SrCoAs2O7 (space group P21/c) / r²SCAN+U / mean vibrational wavenumber of the Sr sublattice: 126 cm-1 / mean vibrational wavenumber of the Co sublattice: 200 cm-1 / mean vibrational wavenumber of the As sublattice: 327 cm-1 / mean vibrational wavenumber of the O sublattice: 461 cm-1
Sr3AlAs3 (space group Cmce) / r²SCAN+rVV10 / F_vib including zero-point energy at 50 K: 27 meV atom⁻¹ / F_vib including zero-point energy at 100 K: 22 meV atom⁻¹ / F_vib including zero-point energy at 200 K: -1 meV atom⁻¹ / F_vib including zero-point energy at 298 K: -35 meV atom⁻¹ / F_vib including zero-point energy at 600 K: -182 meV atom⁻¹ / F_vib including zero-point energy at 1000 K: -437 meV atom⁻¹
RbPt(SO4)2 (space group P-1), for T = 300 K / r2SCAN meta-GGA / a-axis κph within one 100 nm crystallite: 2.5 W/m·K / phonon thermal conductivity in the b direction inside one 100 nm grain: 0.63 W/m·K / grain-interior phonon thermal conductivity parallel to c at 100 nm grain size: 0.96 W/m·K
Cd4ZnS5 (space group R3m), n-type carriers / r²SCAN with spin–orbit coupling / S (600 K, doping 1e+18 cm⁻³): -356 μV/K / S (600 K, doping 1e+19 cm⁻³): -172 μV/K / S (600 K, doping 1e+20 cm⁻³): -56 μV/K